First-principles data

[DFT-r2SCAN] non-crystalline InGaZnO4 formed by cooling at 3 kelvin per picosecond, O atom (neighbours Ga at 1.88 Å (which has 4 O), Zn at 1.93 Å (4 O), Zn at 2.08 Å (4 O), Zn at 2.11 Å (4 O); 2.5 Å from the defect) at an O vacancy (charge +2; the missing O was bonded to 1 In, 1 Ga and 2 Zn; nearest metals Zn at 2.1 Å, In at 2.2 Å, Zn at 2.3 Å, Ga at 2.6 Å and Ga at 3.6 Å) (remark: such values missed their lab check; a learned potential made the glass; includes a lasting rearrangement of the glass; the sign means little, as η is near 1): quadrupole coupling C_Q of ¹⁷O = -3.11 MHz, field-gradient asymmetry η = 0.90